| Compound | Case | Functional | Remark | Result |
|---|---|---|---|---|
| α-cristobalite SiO2(101) with 4.9 single silanols per nm² | band of the O-H stretch of weakly hydrogen-bonded OH bonded to Si (the lower in wavenumber of 2 such; one mode per cell) at the reacting site before the step In-O-H* + HfCl4 → In-O-HfCl3* + HCl (earlier: InMe3 binds at O-H and loses Me as CH4, then H2O replaces the grafted group's Me with OH, releasing CH4 (twice)), 1.6 nm² cell | r2SCAN+rVV10 | not checked against measurements | integrated IR absorption intensity per cell, polarised along the surface normal 16 km/mol |
| β-Si₃N₄(0001) with surface densities of 6.0 nm⁻² for NH₂ and 6.0 nm⁻² for NH | band of the antisymmetric Si-N stretch of N bonded to Hf and two Si (one mode per cell) at the reacting site before the step N-HfCl3* + N2H4 → N-HfCl2(NHNH2)* + HCl (earlier: HfCl4 binds at N-H and loses Cl as HCl), 1.5 nm² per periodic cell | GGA-PBEsol | not checked against measurements; rough, from few k-points | in-plane IR intensity per cell (x + y) 710 km/mol |
| adsorbate-free Ru(0001) | band of the C-H stretch of CH3 bonded to Ru and Si (the 3rd highest in wavenumber of 3 such; one mode per cell) at the reacting site before the step Cl* + SiMe3* → SiMe3Cl (earlier: SiMe3Cl dissociates at its bond to Cl), 1.0 nm² per periodic cell | r2SCAN+rVV10 | not checked against measurements | integrated IR absorption intensity per cell, polarised along the surface normal 0.6 km/mol |
| otherwise H-terminated Si(001)-2×1 | band of the wag of SiH2 bonded to two Si (mixed with the bend of SiH bonded to Cl and two Si; one mode per cell) at the reacting site before the step Cl* + H* → HCl(g) (with one atom from each of two neighbouring top atoms that aren't dimerised (SiH-Cl and SiH-H); each site atom also has an outer H), 2.4 nm² per periodic cell | r2SCAN+rVV10 | not checked against measurements | integrated IR absorption intensity per cell, polarised along the surface normal 0.0 km/mol |
| AlN(10-10) with NH₂ and H coadsorbed one per site on all first-layer Al and N atoms respectively | band of the antisymmetric N-H stretch of hydrogen-bonded NH2 bonded to Al and Hf (one mode per cell) at the reacting site after the step N-H* + N-Hf(NH2)3* → (N)2Hf(NH2)2* + NH3 (earlier: HfCl4 binds at N-H and loses Cl as HCl, then NH3 replaces the grafted group's Cl with NH2, releasing HCl (three times)), 0.9 nm² per periodic cell | r2SCAN+rVV10 | not checked against measurements; the product may have lower forms | integrated IR absorption intensity per cell, polarised along the surface normal 0.0 km/mol |
| hydroxylated (0001) surface of α-Al₂O₃ at a bridging OH coverage of 15.3 nm⁻² | band of the bend of OH bonded to two Al (the 2nd highest in wavenumber of 4 such; 2 modes per cell) at the reacting site after the step O-H* + Si(nPr)Cl3 → O-Si(nPr)Cl2* + HCl, 1.4 nm² per periodic cell | rev-vdW-DF2 | not checked against measurements; the product may have lower forms; less sure, as it couples to atoms that were held | integrated IR absorption intensity per cell, polarised along the surface normal 24 km/mol |